| Compound | Method | O-Si distance in the transition state (breaking bond) [Å] | Magnitude of the transition state's imaginary frequency (rigid slab) [cm-1] | Net Bader charge on the adsorbate in the transition state [e] | Zero-point correction to the forward barrier [eV] |
|---|---|---|---|---|---|
| the reaction SiH2OH* → SiH2* + OH* on Mo/Si-terminated tetragonal MoSi2(110) | rev-vdW-DF2 | 2.27 | 194 | -0.85 | -0.03 |